Calculations on wolframite-type NiMoO4 with Meep, on r2SCAN+U with the gap of HSE06 yield a wire-grid polarizer extinction ratio at 193 nm of 25.2 dB and a transmission of the wire grid at 193 nm of 28 %.

With Meep, on r2SCAN with the gap of HSE06, we obtain for BaZnOSe (space group R3m) a wire-grid polarizer extinction ratio at 193 nm of 37.0 dB and a transmission of the wire grid at 193 nm of 24 %.

Calculations on Zn2TiSnN4 (space group Pmn21, #31) with Meep, on r2SCAN+rVV10 with the gap of HSE06 yield a wire-grid polarizer extinction ratio at 193 nm of 30.0 dB and a transmission of the wire grid at 193 nm of 27 %.

With Meep, on r2SCAN with the gap of HSE06, we obtain for Cu2MgTe2 (space group R-3m, #166) a wire-grid polarizer extinction ratio at 193 nm of 26.3 dB and a transmission of the wire grid at 193 nm of 31 %.

Calculations on Pd12O6BrCl11 (space group P21, #4) with Meep, on r2SCAN with the gap of HSE06 yield a wire-grid polarizer extinction ratio at 193 nm of 44.4 dB.

With Meep, on r2SCAN+rVV10 with the gap of HSE06, we obtain for schafarzikite-type MgSb2O4 a wire-grid polarizer extinction ratio at 193 nm of 28.6 dB and a transmission of the wire grid at 193 nm of 30 %.

With Meep, on r2SCAN with the gap of HSE06, we obtain for Tl2AgBrCl2 (space group Pnma, #62) a wire-grid polarizer extinction ratio at 193 nm of 36.0 dB and a transmission of the wire grid at 193 nm of 24 %.

With Meep, on r2SCAN with the gap of HSE06, we obtain for Ba2GeS4 (space group Pnma, #62) a wire-grid polarizer extinction ratio at 193 nm of 36.2 dB and a transmission of the wire grid at 193 nm of 21 %.

With Meep, on r2SCAN, we obtain for NiSc5N4 (space group P63/mmc) a wire-grid polarizer extinction ratio at 193 nm of 30.1 dB and a transmission of the wire grid at 193 nm of 27 %.

Calculations on LiBa4Ge2ON5 (space group P-1, #2) with Meep, on r2SCAN with the gap of HSE06 yield a wire-grid polarizer extinction ratio at 193 nm of 53.3 dB and a transmission of the wire grid at 193 nm of 28 %.

With Meep, on r2SCAN+rVV10 with the gap of HSE06, we obtain for Hg4As6O11 (space group C2/c, #15) a wire-grid polarizer extinction ratio at 193 nm of 33.2 dB and a transmission of the wire grid at 193 nm of 29 %.

Calculations on wurtzite InN (gap: HSE06, wavelength: 193, period: 100, width: 30, height: 150) with an index that was given by hand (remark: with an index that was given by hand) yield a wire-grid polarizer extinction ratio at 193 nm of 56.4 dB, a transmission of the wire grid at 193 nm of 28 %, a film refractive index at 193 nm of 2.21 and an extinction coefficient k of the film at 193 nm of 1.19.

With Meep, on r2SCAN, we obtain for Fe4Pd5 (space group I4/mmm, #139) a wire-grid polarizer extinction ratio at 193 nm of 10.6 dB and a transmission of the wire grid at 193 nm of 24 %.

With Meep, on r2SCAN+U with the gap of VASP's G0W0 from r2SCAN, we obtain for MnTi2O5 (space group Cmcm, #63) (gap: G0W0, wavelength: 193, period: 100, width: 30, height: 150) a wire-grid polarizer extinction ratio at 193 nm of 32.1 dB and a transmission of the wire grid at 193 nm of 30 %.

Calculations on BiSbCl6 (space group Pmn21, #31) with Meep, on r2SCAN with the gap of HSE06 yield a wire-grid polarizer extinction ratio at 193 nm of 28.7 dB and a transmission of the wire grid at 193 nm of 27 %.

Calculations on La2AsBr2 (space group R-3m, #166) with Meep, on r2SCAN yield a wire-grid polarizer extinction ratio at 193 nm of 31.8 dB and a transmission of the wire grid at 193 nm of 27 %.

Calculations on SrPbLuTaO6 (space group P21, #4) with Meep, on r2SCAN with the gap of HSE06 yield a wire-grid polarizer extinction ratio at 193 nm of 36.6 dB and a transmission of the wire grid at 193 nm of 22 %.

With Meep, on r2SCAN with the gap of HSE06, we obtain for Mn2SiS4 olivine a wire-grid polarizer extinction ratio at 193 nm of 37.0 dB and a transmission of the wire grid at 193 nm of 21 %.

Calculations on CaAl2C2 (space group Pnma, #62) with Meep, on r2SCAN with the gap of HSE06 yield a wire-grid polarizer extinction ratio at 193 nm of 27.6 dB and a transmission of the wire grid at 193 nm of 29 %.

With Meep, on r2SCAN+rVV10 with the gap of HSE06, we obtain for InSb3O6 (space group Ia-3, #206) a wire-grid polarizer extinction ratio at 193 nm of 30.4 dB and a transmission of the wire grid at 193 nm of 31 %.

With Meep, on r2SCAN, we obtain for Fe2Co (space group I4/mmm, #139) a wire-grid polarizer extinction ratio at 193 nm of 7.3 dB and a transmission of the wire grid at 193 nm of 21 %.

Calculations on KGaS2 (space group C2/c, #15) with Meep, on r2SCAN with the gap of HSE06 yield a wire-grid polarizer extinction ratio at 193 nm of 38.0 dB and a transmission of the wire grid at 193 nm of 21 %.

Calculations on HfGeBr6 (space group R3) with Meep, on r2SCAN with the gap of HSE06 yield a wire-grid polarizer extinction ratio at 193 nm of 30.8 dB and a transmission of the wire grid at 193 nm of 28 %.

With Meep, on r2SCAN, we obtain for MgPt6Al (space group Fm-3m, #225) a wire-grid polarizer extinction ratio at 193 nm of 19.9 dB and a transmission of the wire grid at 193 nm of 27 %.

Calculations on Li2ScZrSb8O15N (space group C2, #5) with Meep, on r2SCAN+rVV10 with the gap of HSE06 yield a wire-grid polarizer extinction ratio at 193 nm of 47.6 dB and a transmission of the wire grid at 193 nm of 28 %.

Calculations on SrMg3GeN4 (space group P42/m, #84) with Meep, on r2SCAN with the gap of HSE06 yield a wire-grid polarizer extinction ratio at 193 nm of 32.2 dB and a transmission of the wire grid at 193 nm of 30 %.

With Meep, on r2SCAN, we obtain for Nb3CN (space group Fddd, #70) a wire-grid polarizer extinction ratio at 193 nm of 24.6 dB and a transmission of the wire grid at 193 nm of 29 %.

With Meep, on r2SCAN+U with the gap of HSE06, we obtain for Cu3Ti2Ta2O12 (space group Pn-3, #201) (gap: HSE06, wavelength: 193, period: 100, width: 30, height: 200) a wire-grid polarizer extinction ratio at 193 nm of 54.5 dB and a transmission of the wire grid at 193 nm of 19 %.

Calculations on BaMg3GeN4 (space group Cm) with Meep, on r2SCAN with the gap of HSE06 yield a wire-grid polarizer extinction ratio at 193 nm of 40.3 dB and a transmission of the wire grid at 193 nm of 26 %.

With Meep, on r2SCAN with the gap of HSE06, we obtain for SrTa2N4 (space group P63, #173) a wire-grid polarizer extinction ratio at 193 nm of 50.5 dB and a transmission of the wire grid at 193 nm of 27 %.

With Meep, on r2SCAN, we obtain for Sr2CaSbO6 (space group P21/c, #14) a wire-grid polarizer extinction ratio at 193 nm of 11.5 dB and a transmission of the wire grid at 193 nm of 52 %.

With Meep, on r2SCAN with the gap of HSE06, we obtain for CaAl2S3 (space group C2/m, #12) a wire-grid polarizer extinction ratio at 193 nm of 35.8 dB and a transmission of the wire grid at 193 nm of 23 %.